amorphous InGaZnO₄ generated with a cooling rate of 3 K/ps, O atom (bonded to 1 In and 3 Zn; 2.88 Å from the defect) at an O vacancy (charge +2; the missing O was bonded to 1 In, 1 Ga and 1 Zn; nearest metals Zn at 2.2 Å, Ga at 2.5 Å, In at 2.7 Å, Ga at 3.2 Å and In at 3.4 Å); DFT-r2SCAN (remark: such values missed their lab check; a learned potential made the glass); ¹⁷O quadrupole coupling constant (C_Q): -2.57 MHz; quadrupolar asymmetry parameter η_Q: 0.56